Calculated properties

Within PBEsol, H-type La<sub>2</sub>Si<sub>2</sub>O<sub>7</sub> (+1.5% strain along [010], no Poisson relaxation) (remark: without LO-TO splitting) is found to have a maximum zone-center phonon frequency (no LO-TO splitting) of 998 cm-1. Pt3CoGe4 [Pm] was studied in PET-OMat-S (machine-learned potential) (remark: without LO-TO splitting), where its maximum zone-center phonon frequency (no LO-TO splitting) equals 263 cm-1. C2H2N6O4 [P21/c] (at 6 GPa) was studied in HSE06+D3(BJ) (remark: without LO-TO splitting), where its maximum zone-center phonon frequency (no LO-TO splitting) equals 3254 cm-1. MgAu<sub>2</sub>In [Fm-3m] was studied in PET-OMat-S (machine-learned potential) (remark: without LO-TO splitting), where its maximum zone-center phonon frequency (no LO-TO splitting) equals 183 cm-1. Within EAM (force field), Fe<sub>2</sub>Co<sub>2</sub>Ni [R3m] (remark: without LO-TO splitting) is found to have a maximum zone-center phonon frequency (no LO-TO splitting) of 291 cm-1. Within optB88-vdW, La<sub>2</sub>AlSi [Amm2] (remark: without LO-TO splitting) is found to have a maximum zone-center phonon frequency (no LO-TO splitting) of 312 cm-1. Within SevenNet-0 (machine-learned potential), Au2InBi2 [P21/m] (remark: doubtful: it relaxed to a cell whose proportions differ from the given one's by over 8%; without LO-TO splitting) is found to have a maximum zone-center phonon frequency (no LO-TO splitting) of 115 cm-1. CrFe3PtNi [Pm] was studied in MACE-MPA-0 (machine-learned potential) (remark: without LO-TO splitting), where its maximum zone-center phonon frequency (no LO-TO splitting) equals 260 cm-1. CsCl-type UBi was studied in rVV10 (remark: without LO-TO splitting), where its maximum zone-center phonon frequency (no LO-TO splitting) equals 91 cm-1. Co7Cu [Fm-3m] was studied in SevenNet-0 (machine-learned potential) (remark: without LO-TO splitting), where its maximum zone-center phonon frequency (no LO-TO splitting) equals 249 cm-1. BeCd<sub>2</sub>Te<sub>2</sub>Se [Cm] was studied in PBEsol (remark: without LO-TO splitting), where its maximum zone-center phonon frequency (no LO-TO splitting) equals 472 cm-1. Within MACE-MPA-0 (machine-learned potential), ZrGaAl<sub>2</sub> [P4/mmm] (remark: without LO-TO splitting) is found to have a maximum zone-center phonon frequency (no LO-TO splitting) of 305 cm-1. BeCd4Te5 [I-4] was studied in r2SCAN (remark: without LO-TO splitting), where its maximum zone-center phonon frequency (no LO-TO splitting) equals 404 cm-1. Within PET-OMAD-S (machine-learned potential), Ag<sub>2</sub>HgSnSTe<sub>3</sub> [Cc] (remark: without LO-TO splitting) is found to have a maximum zone-center phonon frequency (no LO-TO splitting) of 288 cm-1. PoAsBr [P3m1] was studied in PET-MAD-S 1.6+D3(BJ) (machine-learned potential) (remark: without LO-TO splitting), where its maximum zone-center phonon frequency (no LO-TO splitting) equals 215 cm-1. TaRh<sub>6</sub>Al<sub>5</sub> [Cmmm] was studied in PBEsol (remark: without LO-TO splitting), where its maximum zone-center phonon frequency (no LO-TO splitting) equals 349 cm-1. Within PET-OMat-S (machine-learned potential), SrCd3Ga2 [P6/mmm] (remark: doubtful: it relaxed to a cell whose proportions differ from the given one's by over 8%; without LO-TO splitting) is found to have a maximum zone-center phonon frequency (no LO-TO splitting) of 167 cm-1. Within SevenNet-0 (machine-learned potential), K2IrCl2Br4 [I4/mmm] (remark: without LO-TO splitting) is found to have a maximum zone-center phonon frequency (no LO-TO splitting) of 297 cm-1. Within HSE12s, Ta<sub>7</sub>Fe [Im-3m] (remark: without LO-TO splitting) is found to have a maximum zone-center phonon frequency (no LO-TO splitting) of 206 cm-1. Within MACE-MPA-0 (machine-learned potential), Ba<sub>2</sub>ZnAsBi [Cmc2<sub>1</sub>] (remark: without LO-TO splitting) is found to have a maximum zone-center phonon frequency (no LO-TO splitting) of 165 cm-1. Within MACE-MPA-0 (machine-learned potential), La<sub>2</sub>Rh<sub>4</sub>PdAs<sub>3</sub> [P-4m2] (remark: without LO-TO splitting) is found to have a maximum zone-center phonon frequency (no LO-TO splitting) of 258 cm-1. Within MACE-MPA-0 (machine-learned potential), Al<sub>3</sub>BN<sub>3</sub>Sb [Amm2] (remark: without LO-TO splitting) is found to have a maximum zone-center phonon frequency (no LO-TO splitting) of 1007 cm-1. ScCuOTe [R-3m] was studied in SevenNet-0 (machine-learned potential) (remark: without LO-TO splitting), where its maximum zone-center phonon frequency (no LO-TO splitting) equals 498 cm-1. ordered Mo<sub>2</sub>Si<sub>0.5</sub>Ge<sub>0.5</sub> [Pmc2<sub>1</sub>] was studied in r2SCAN (remark: without LO-TO splitting), where its maximum zone-center phonon frequency (no LO-TO splitting) equals 353 cm-1.